Relaxed structures from a DFT study of Au on Zn's site in Zn2SnO4 (P4122)

They can include metastable forms and reference structures, such as a clean host or a free molecule. Learned potentials proposed many of the starting structures, and made any amorphous part.

A periodic cell (AuO64Sn16Zn31, atomic moments summing to 0.9 μB), relaxed in r2SCAN with forces of up to 0.18 eV/Å left:
112
Lattice="6.133 6.133 -8.6148 6.133 -6.133 -8.6148 -6.133 6.133 -8.6148" pbc="T T T"
Zn 4.662 6.081 -23.697
O 4.538 3.188 -21.629
O 4.542 6.051 -21.584
Zn 6.082 4.683 -21.533
O 7.716 3.178 -21.444
Zn 4.581 7.682 -20.469
O 2.919 4.549 -19.456
Sn 7.564 3.061 -19.377
O 6.186 4.556 -19.431
O 2.935 1.578 -19.304
O 6.19 1.567 -19.329
O 9.069 1.587 -19.299
O 2.924 7.71 -19.297
Zn 4.572 4.584 -18.308
O 1.591 0.069 -17.266
O 7.704 0.059 -17.284
O 1.596 2.909 -17.287
O 7.717 2.941 -17.315
O 1.57 6.189 -17.276
O 1.577 9.056 -17.311
O 4.596 0.051 -17.202
O 10.685 0.056 -17.186
Sn 3.11 1.434 -17.246
Zn 6.148 1.377 -17.23
Sn 9.193 1.439 -17.235
O 4.59 2.948 -17.164
O 4.572 6.201 -17.183
Sn 3.069 7.568 -17.227
Zn 1.567 4.569 -16.136
O -0.228 1.498 -15.18
O 3.416 1.543 -15.213
O 9.298 1.587 -15.168
O 3.211 7.711 -15.16
Zn 4.81 0.012 -15.076
O 6.138 1.589 -15.135
Sn -1.49 3.084 -15.074
Sn 4.758 3.095 -15.084
Zn -1.382 6.127 -15.085
Zn 4.757 6.15 -15.083
O -0.063 7.686 -15.135
Sn -1.444 9.178 -15.087
O 3.208 -1.587 -14.985
O 6.076 -1.564 -15.016
O 9.32 -1.595 -14.984
O -0.074 4.547 -15.035
O 3.226 4.561 -14.994
O 6.101 4.607 -15.021
O -0.08 10.684 -15.028
Au 1.545 1.483 -14.08
Zn 7.704 1.559 -13.969
Zn 1.559 7.697 -14.011
O 4.573 -2.941 -13.01
O 4.549 -0.068 -12.963
O -1.598 3.2 -13.009
O 4.568 3.224 -13.01
O -1.562 6.071 -12.979
O 4.589 6.094 -12.978
Sn 3.082 -1.478 -12.921
Sn 9.177 -1.452 -12.909
Zn 6.126 -1.379 -12.911
O 7.69 -0.068 -12.855
Sn -3.066 4.702 -12.909
Sn 3.085 4.733 -12.916
Zn 0.011 4.786 -12.922
Zn 6.14 4.767 -12.912
O 1.587 6.12 -12.862
O 7.698 -2.938 -12.822
O 1.503 -0.196 -12.804
O 7.707 3.216 -12.829
O 1.545 3.382 -12.786
Zn 4.566 1.573 -11.858
Zn -1.553 7.683 -11.844
O 2.927 -1.584 -10.852
O 6.192 -1.573 -10.811
Zn 1.356 -0.003 -10.75
Zn 7.504 0 -10.76
Sn 1.434 3.098 -10.764
Sn 7.562 3.067 -10.764
O -3.208 4.558 -10.844
O 0.055 4.593 -10.798
O 2.947 4.585 -10.834
O 6.201 4.576 -10.813
Zn 1.382 6.144 -10.77
O 6.197 -4.572 -10.697
Sn 7.567 -3.071 -10.746
O 0.063 1.584 -10.723
O 2.913 1.588 -10.703
O 6.186 1.567 -10.714
Zn 4.569 -1.559 -9.694
Zn -1.558 4.57 -9.696
Zn 4.579 4.574 -9.695
O 1.564 0.073 -8.681
O 1.579 2.936 -8.699
Zn 6.129 -4.776 -8.624
O 4.557 0.058 -8.57
Zn -0.004 1.395 -8.623
Sn 3.067 1.443 -8.631
Zn 6.13 1.367 -8.615
O 4.546 -3.2 -8.53
O -1.577 2.929 -8.535
O 4.553 2.925 -8.537
Zn 1.566 -1.54 -7.554
Zn -4.576 4.58 -7.525
Zn 1.55 4.58 -7.544
O 3.198 1.568 -6.555
O -0.052 1.576 -6.523
Sn -1.431 3.067 -6.472
O 3.189 -1.554 -6.372
Zn 1.557 1.555 -5.385
O 1.575 -0.05 -4.241
Zn -1.551 1.561 -3.217
Zn 1.392 -0.002 -2.139
